Computed values

Calculations on TiFe4Si2 (space group P4_2/mnm) with DFT (r2SCAN) yield a magnetic polarization J of 1.15 T and a spin polarisation P(E_F) of -35 %.

Calculations on NaUCl4 (space group C2/m) with r2SCAN+rVV10 yield a magnetic polarization J of 0.21 T.

Calculations on Zr2MnSi2 (space group P4/mbm) with DFT (r2SCAN) yield a magnetic polarization J of 0.37 T and a spin polarisation P(E_F) of -39 %.

With r2SCAN+rVV10, we obtain for K3LiPu2Se6 (space group C2/m) a magnetic polarization J of 0.27 T.

Calculations on K2Pu2ZrSe6 (space group C2/m) with r2SCAN+rVV10 yield a magnetic polarization J of 0.34 T.

Calculations on RbTlMoBr6 (space group P-31c) with r2SCAN+U+rVV10 yield a magnetic polarization J of 0.071 T.

With DFT (r2SCAN), we obtain for Rb3NpTi2O8 (space group P-3m1) a magnetic polarization J of 0.092 T.

Calculations on YMnC2 (space group Amm2) with DFT (r2SCAN) yield a magnetic polarization J of 0.57 T and a spin polarisation P(E_F) of -23 %.

With r2SCAN+U+rVV10, we obtain for FrV2Cl8 (space group C2/m) a magnetic polarization J of 0.10 T and a spin polarisation P(E_F) of 100 %.

Calculations on Ag2MnBr6 (space group Pnnm) with r2SCAN+U+rVV10 yield a magnetic polarization J of 0.15 T and a spin polarisation P(E_F) of 70 %.

With DFT (r2SCAN), we obtain for Y2CoRuGa (space group Imm2) a magnetic polarization J of 0.18 T and a spin polarisation P(E_F) of -5 %.

Calculations on Ti3Nb3Si2 (space group R32) with DFT (r2SCAN) yield a magnetic polarization J of 0.093 T and a spin polarisation P(E_F) of 5 %.